compound; symmetry; system; theory; remark; result
ZrSnS2Te2; P-3m1; -; DFT (PBEsol); -; calculated VBM–CBM gap 0.00 eV
Pb7Se3Te4; R-3m; -1.6% uniaxial strain along [0001]; GFN1-xTB (tight binding); -; "strain energy 1.010 meV atom⁻¹; uniaxial tensile stress (negative in compression) -0.711 GPa"
Li2HfZr3N6; Cm; at 2 GPa; HSE06 hybrid DFT; -; "unit-cell edge length a 16.31 Å; lattice parameter b 3.222 Å; c 5.584 Å; mass density 6.623 g/cm³; ⟨dNN⟩ 2.172 Å; shortest N–X distance (X in the first shell) 2.093 Å"
Sr3PbCu2O6; P-1; P-1 configuration, 39% heteroatomic pairs; HSE06 hybrid DFT; doubtful: this method may have relaxed the cell to another structure than the given one; calculated VBM–CBM gap 0.85 eV
Mg4Cu2S5O; C2/m; -; r2SCAN meta-GGA; doubtful: it includes the strain energy of another functional's geometry; heat of formation -1.09 eV per atom
UCoAl; P-62m; -; optB86b-vdW; -; net spin moment 0.32 μB per atom
Y3Pd4As4; Immm; constrained to the Y3Co4As4 lattice; r2SCAN meta-GGA; -; density of states within about 0.4 eV of the Fermi energy 0.347 states/eV per atom
Au2Cu3NiIn2; Amm2; -; HSE06 hybrid DFT; -; calculated VBM–CBM gap 0.00 eV
C8H12; C2/c; 4 GPa; rVV10; without LO-TO splitting; ω_max(Γ) 3182 cm^-1
Sc2Fe2CoAl; C2/m; -; DFT (PBEsol); -; calculated VBM–CBM gap 0.00 eV
Sc4CuO7; C2/m; -; DFT (PBEsol); -; V/N 10.8 Å^3/atom
Ba2SrAl2SnO9; P-3m1; -; N12; -; V/N 12.1 Å^3/atom
ordered WS1.5Se0.5; P3m1; -; rev-vdW-DF2; -; calculated VBM–CBM gap 0.97 eV
SO3; P2_1/c; +2% [001] uniaxial strain; SevenNet-0+D3(BJ) (machine-learned potential); -; "strain energy 0.337 meV atom⁻¹; uniaxial tensile stress (negative in compression) 0.435 GPa"
C18H12N2O2; C2; 6 GPa; r2SCAN+D3(BJ); -; lowest q = 0 optical phonon frequency ν_opt (minus sign if imaginary) 74.60 cm^-1
AuCu8; I4/mmm; -; HSE06 hybrid DFT; -; calculated VBM–CBM gap 0.00 eV
CoNi3Fe4; R3m; -; MACE-MPA-0 (machine-learned potential); -; V/N 11.6 Å^3/atom
Ir2HgGa; P4/mmm; -; PET-OMAD-S (machine-learned potential); -; V/N 15.2 Å^3/atom
K2NaP; P6_3/mmc; -; BLYP+D3(BJ); -; "elastic modulus C33 44.52 GPa; elastic modulus C44 12.40 GPa; Poisson's ratio from the Hill-averaged bulk and shear moduli 0.226; longitudinal wave speed cL in a polycrystal 4.630 km/s; speed of sound (shear waves, polycrystal) 2.756 km/s; Debye temperature from elastic wave velocities 299.4 K"
BaCa2ScO4F; I4/mcm; -; DFT (PBEsol); -; heat of formation -3.24 eV per atom
C24H20Si; P-421c; +1% biaxial strain in the (110) plane; rVV10; doubtful: the cell isn't fully relaxed; effective mass of electrons 1.80 mₑ
YbPd2Pt; P4/mmm; (001) biaxial strain, ε = +1.6%; r2SCAN meta-GGA; doubtful; "c 3.940 Å; ⟨dNN⟩ 2.868 Å; shortest Yb–X distance (X in the first shell) 2.868 Å"
FrCrS2; R-3m; spins tetrahedral; BLYP+U; doubtful; total energy with respect to the solution started from parallel spins 56.13 meV per Cr atom
NbPdSi; Pnma; (010) biaxial strain, ε = +1.2%; HSE06 hybrid DFT; -; "density of states within about 0.4 eV of the Fermi energy 0.422 states/eV per atom; strain energy 2.697 meV atom⁻¹; average in-plane stress (tensile positive) 2.444 GPa"
HCl; I4mm; 1.5 GPa; r2SCAN+rVV10; -; enthalpy with the Pnma phase taken as zero 35.23 meV atom⁻¹
NbAg2; P6/mmm; -; optPBE-vdW; -; V/N 17.6 Å^3/atom
ZnS2C2Te6F6; R-3; -; r2SCAN+D3(BJ); doubtful: the gap is so narrow that the bands may be crossed or inverted; calculated smallest direct gap 0.202 eV
Bi12HfO20; I23; (001) biaxial strain, ε = +2.4%; r2SCAN meta-GGA; -; effective mass of electrons 0.56 mₑ
PbLaZnNbO6; R3; -; WC; doubtful; effective mass of electrons 1.42 mₑ
Ti3Fe2Pd; P4/mmm; +1% biaxial strain in the (001) plane; r2SCAN meta-GGA; -; strain perpendicular to the (001) plane -1.007 %
Sn2Pt3S5Se5; P3m1; 8 GPa; DFT-LDA; -; density of states within about 0.4 eV of the Fermi energy 0.199 states/eV per atom
C3H7NO2; P-1; 2 GPa; rVV10; doubtful: two programs disagree under rVV10; hole effective mass (harmonic mean over directions) 3.743 mₑ